Simulation summary

Crystal & Case & Functional & Remark & Thermodynamic threshold energy at 0 K [eV] \\
\hline
the gas-phase dissociative ionization e⁻ + Ti(tBu)Cl3 → Ti(tBu)Cl2⁺ + Cl + 2 e⁻ & - & B2GP-PLYP-D3(BJ)//ωB97X-D3(BJ) & not checked against measurements & 11.39 \\
gas-phase dissociative electron attachment e⁻ + HMe-amd → Me-amd + H⁻ & parent molecule: N,N'-dimethylacetamidine & PBE0-D3(BJ)//ωB97X-D3(BJ) & not checked against measurements & 3.30 \\